First-principles data

ScZr₂TaO₈(2-11) slab (space group P-1) by r2SCAN => surface energy σ 1.20 J/m2
AgMg₂InS₄(010) slab (space group Cmmm) by r2SCAN => surface energy σ 0.43 J/m2